First-principles data

compound & symmetry & system & method & remark & result \\
\hline
monoclinic HfO$_{2}$ & #14 & pair made of a Zr-on-Hf substitution and a Sr-on-Hf substitution (ZrHf–SrHf), charge -1, spin 1/2, about C1 symmetry, nucleus: Hf with 7 O at 2.04 to 2.21 Å, 3.09 Å from the atom with the most spin & DD-PBE0 on HSE06 geometries & - & net spin on the atom (in its Voronoi cell) -0.004 electrons \\
α-cristobalite SiO$_{2}$(101) with a single-silanol density of 4.9 nm⁻² & - & band of the Ru-C stretch of C bonded to O and Ru (one mode per cell) at the reacting site after the step O-Ru(C5H5)(CO)2* + H2O → O-Ru(OH)(CO)2* + CpH (earlier: RuCpEt(CO)2 binds at O-H and loses Et as C2H6), cell area 1.6 nm² & r2SCAN+rVV10 & the product may have lower forms & mean length of the stretching bonds 1.794 Å; Cartesian force constant between the bond's two atoms (along the bond) 20.5 eV/Å²; share of the named motion in the band 72 % \\
diffusion of the pair of substitutional B and a vacancy on Si sites along the (011) twin boundary in MnP-type NiSi & - & - & RPBE & not checked against measurements & migration barrier (along [100]) 1.04 eV; migration barrier (along [01-1]) 0.91 eV; migration barrier in the easiest direction minus the bulk's 0.14 eV; migration barrier in the easiest direction minus the bulk's, plus the segregation energy -0.27 eV \\
single W adatom on Zr-substituted Ru(0001) (Zr in 1/4 of the top layer) & - & - & DFT (PBEsol) & the same calculation in r2SCAN+rVV10 missed its lab check on metal adatoms; the added element's arrangement is assumed & adsorption energy from the free atom (negative if bound) -8.207 eV \\
amorphous In-Ga oxide (In:Ga = 1:2) & - & O atom (bonded to 2 Ga; 3.37 Å from the defect) at an O vacancy (charge 0; the missing O was bonded to 3 Ga; nearest metals Ga at 1.5 Å, Ga at 1.5 Å, Ga at 2.4 Å, Ga at 3.0 Å and Ga at 3.0 Å) & DFT (r2SCAN) & not checked against measurements; a learned potential made the glass; with the core hole its sign may differ & initial-state O 1s binding-energy shift (relative to its element's mean in the defect-free film) -0.73 eV; initial-state O 1s binding-energy shift (relative to the same atom without the defect) 0.09 eV \\
the gas-phase dissociation W(CO)5(NMe3)⁻ → W(CO)4(NMe3)⁻ + CO & - & - & ωB97M-V//ωB97X-D3(BJ) & not checked against measurements & dissociation energy at 0 K 1.16 eV \\
dissociation of adsorbed Al(C$_{2}$H$_{5}$)$_{3}$ into adsorbed Al(C$_{2}$H$_{5}$)$_{2}$ and C$_{2}$H$_{5}$ on the Al/Sc-terminated Al$_{3}$Sc(111) surface bearing 5.2 I atoms per nm² & - & surface cell area 1.16 nm² & RPBE//rev-vdW-DF2 & the saddle has no imaginary mode on a rigid slab; any barrier to entering the layer is left out & energy of the transition state relative to the gas-phase reactant 1.06 eV \\
O$_{3}$ adsorbed on clean zinc-blende ZnS(110) & - & adsorbed as the whole molecule, 0.82 per square nanometre & RPBE-D3//r2SCAN+rVV10 & the same calculation in r2SCAN+rVV10 missed its lab check; at best metastable, as a reacted form is lower in r2SCAN+rVV10 & adsorption energy (negative if bound) -0.63 eV \\